DFT results

[a fit to the RPA's screening (on r²SCAN's bands)] Li4Sr4Sb3As (space group No. 6): range-separation parameter of the model dielectric function = 1.15 Å⁻¹
[a fit to the RPA's screening (on r²SCAN's bands)] CuBeGePN4 (space group No. 82): range-separation parameter of the model dielectric function = 1.48 Å⁻¹
[a fit to the RPA's screening (on r²SCAN's bands)] Hg3ZnS4 (space group No. 121): range-separation parameter of the model dielectric function = 1.21 Å⁻¹
[a fit to the RPA's screening (on r²SCAN's bands)] Sr2Ag2SeSF2 (space group P4mm): range-separation parameter of the model dielectric function = 1.33 Å⁻¹
[a fit to the RPA's screening (on r²SCAN's bands)] LiPb3SiSe4Br3 (space group No. 173): range-separation parameter of the model dielectric function = 1.15 Å⁻¹
[a fit to the RPA's screening (on r²SCAN's bands)] Cu2ZnHfTe4 (space group No. 82): range-separation parameter of the model dielectric function = 1.18 Å⁻¹
[a fit to the RPA's screening (on r²SCAN's bands)] BiCuO2 (space group No. 15): range-separation parameter of the model dielectric function = 1.24 Å⁻¹
[a fit to the RPA's screening (on r²SCAN's bands)] Cs2SrTaO3F3 (space group R3m): range-separation parameter of the model dielectric function = 1.36 Å⁻¹
[a fit to the RPA's screening (on r²SCAN's bands)] chalcopyrite BeSiP2: range-separation parameter of the model dielectric function = 1.28 Å⁻¹
[a fit to the RPA's screening (on r²SCAN's bands)] BeAl2O4 (space group No. 148): range-separation parameter of the model dielectric function = 1.40 Å⁻¹
[a fit to the RPA's screening (on r²SCAN's bands)] AlTe (space group No. 194): range-separation parameter of the model dielectric function = 1.15 Å⁻¹
[a fit to the RPA's screening (on r²SCAN's bands)] K2Dy4Cu4S9 (space group No. 12): range-separation parameter of the model dielectric function = 1.28 Å⁻¹
[a fit to the RPA's screening (on r²SCAN's bands)] LiBC (space group P63/mmc): range-separation parameter of the model dielectric function = 1.35 Å⁻¹
[a fit to the RPA's screening (on r²SCAN's bands)] Zr2Ru3OsSi2 (space group No. 224): range-separation parameter of the model dielectric function = 1.52 Å⁻¹
[a fit to the RPA's screening (on r²SCAN's bands)] In4AsP3 (space group No. 121): range-separation parameter of the model dielectric function = 1.18 Å⁻¹
[a fit to the RPA's screening (on r²SCAN's bands)] chalcopyrite GaAlAs2: range-separation parameter of the model dielectric function = 1.18 Å⁻¹
[a fit to the RPA's screening (on r²SCAN's bands)] MgHg4SeS4 (space group No. 82): range-separation parameter of the model dielectric function = 1.19 Å⁻¹
[a fit to the RPA's screening (on r²SCAN's bands)] LiSrAs (space group No. 62): range-separation parameter of the model dielectric function = 1.17 Å⁻¹
[a fit to the RPA's screening (on r²SCAN's bands)] Ga2Al4O9 (space group P-3c1): range-separation parameter of the model dielectric function = 1.49 Å⁻¹
[a fit to the RPA's screening (on r²SCAN's bands)] Li3TlF6 (space group P21/c): range-separation parameter of the model dielectric function = 1.40 Å⁻¹
[a fit to the RPA's screening (on r²SCAN's bands)] Hg2SO4 (space group No. 13): range-separation parameter of the model dielectric function = 1.28 Å⁻¹
[a fit to the RPA's screening (on r²SCAN's bands)] Sr2BeAs2 (space group Ibam): range-separation parameter of the model dielectric function = 1.20 Å⁻¹
[a fit to the RPA's screening (on r²SCAN's bands)] CsAgHfSe3 (space group No. 11): range-separation parameter of the model dielectric function = 1.22 Å⁻¹
[a fit to the RPA's screening (on r²SCAN's bands)] MgHg2CdGe2Si2P8 (space group P-4): range-separation parameter of the model dielectric function = 1.23 Å⁻¹